First-principles data

At the r2SCAN+rVV10 level, tetragonal (P42/nmc) Hf0.5Zr0.5O2 with Be on 3.12% of the cation sites and compensating vacancies on 1.56% of the O sites (clamped to the polar phase's (111) plane at -2% biaxial strain, in its own lowest orientation, one quasi-random Zr16Hf15BeO63 cell) (remark: this method missed its lab check; the tetragonal cell is distorted, and is tetragonal only on average) shows an energy above the polar Pca2_1 film of -2.1 meV per formula unit. According to r2SCAN with a full core hole, an O atom (neighbours Zn at 2.04 Å (which has 4 O), Zn at 2.08 Å (4 O), In at 2.19 Å (4 O), In at 2.20 Å (6 O); 2.49 Å from the defect) at an O vacancy (charge +2; the missing O was bonded to 4 In; nearest metals In at 2.4 Å, In at 2.4 Å, In at 2.5 Å, In at 2.7 Å and Zn at 3.0 Å) in amorphous In-Zn oxide (In:Zn = 1:2) (remark: such values missed their lab check; a learned potential made the glass; the structure isn't a minimum in HSE06) has an O K-edge NEXAFS onset shift referenced to the same atom without the defect of 0.16 eV and an O K-edge absorption centroid shift relative to the same atom without the defect of -0.49 eV. According to RPBE//r2SCAN+rVV10, a neutral S atom on Ge's site in H-covered Ge(110) (1.36 nm² cell) (remark: r2SCAN+rVV10 missed its lab check; includes a rearrangement of the surface) has a ΔE_seg(L6→L1, the top layer), negative for favourable segregation of -0.99 eV, a 6th-to-2nd-layer segregation energy, negative when segregation is favoured of -0.70 eV and an E_seg(6→3), negative = favourable of -0.17 eV. At the HSE06 hybrid DFT level, C on O's site in β-Ga2O3 (C2/m) (threefold (two tetrahedral Ga neighbors) O site, charge -1, 1 unpaired electron) shows a nearest-neighbor C–Ga distance (2 Ga atoms) of 1.87 Å, a k_stretch(C–Ga) for the 2 nearest Ga atoms of 17.2 eV/Å², a separation between carbon and its 3rd closest neighbouring gallium atom of 1.90 Å and a k_stretch(C–Ga) for the 3rd nearest Ga of 15.2 eV/Å². At the PBEsol ΔSCF on r2SCAN+rVV10 geometries level, a surface Hf atom (bonded to 6 O, and to O of the adsorbate; 1.8 Å below the adsorbate-free surface's top heavy atom; one of 2 alike) beside the adsorbed product of the step O-Hf(OtBu)3* + H2O → O-Hf(OH)(OtBu)2* + tBuOH (earlier: Hf(OtBu)4 binds at O-H and loses OtBu as tBuOH) on HfO₂(1̄11) (monoclinic, hydroxylated, 2.3 terminal OH nm⁻² + 2.3 bridging OH nm⁻²) (adsorbed at a surface density of 0.76 × 10¹⁴ per cm²) (remark: its lab check passed, but had no case like this; its calibration, in a metal, may not carry over; the product may have lower forms; less sure for a transition metal in a compound) shows a Hf 4f7/2 BE (vs. E_vac of the adsorbate-free surface, one-point calibration to experiment) of 21.11 eV. At the HSE06 hybrid DFT level, a palladium-on-silicon substitution in zinc-blende SiGe (an ordered alloy, charge +1, spin 1/2, about C3v symmetry, nucleus: Ge with 3 Si at 2.39 Å and 1 Pd at 2.43 Å, with the most spin) (remark: sensitive to the k-mesh; the isotropic part lacks core polarization) shows a ⁷³Ge hyperfine principal value A1 (ordered by increasing magnitude) of -36.9 MHz, a ⁷³Ge A-tensor principal component (second largest in magnitude) of -36.9 MHz and a ⁷³Ge A-tensor eigenvalue of largest magnitude of -80.8 MHz. At the ωB97M-V/SMD//B3LYP-D4 level, the first transition state in the aqueous cleavage of the B-O bond of B(OH)2-OSi(OH)3 (a cluster model of borosilicate glass) by H3PO4 (1 further explicit water, etchant at 1 mol/L, associative path; at this point: B-O forms) shows a WBI of the B–O bond to the leaving group of 0.85, an intrinsic atomic orbital (IAO) charge on the B center of 0.91 e, a partial charge on the leaving oxygen from intrinsic atomic orbital analysis of -0.89 e and a B-O WBO (bond being formed) of 0.38. At the r2SCAN molecular dynamics level, the recoil ejection of F from the surface of monoclinic ZrO₂(1̄11), initially bare, with O replaced by 2 F at 0.8 per nm² (outward normal impulse on the fluorine atom, bound to the surface via 2 zirconium neighbors and recessed 0.18 Å from the highest atom, recoil energy 8.194 eV, one trajectory in a 1.33 nm² cell at 0 K) (remark: the fragment may still share charge with the slab where its flight was stopped) shows a vertical rise Δz of F at 6.01 fs of 0.54 Å, a vertical rise Δz of F at 12.57 fs of 1.07 Å, a vertical rise Δz of F at 18.66 fs of 1.52 Å, a vertical rise Δz of F at 26.87 fs of 2.05 Å, a vertical rise Δz of F at 36.12 fs of 2.58 Å and a vertical rise Δz of F at 44.61 fs of 3.02 Å.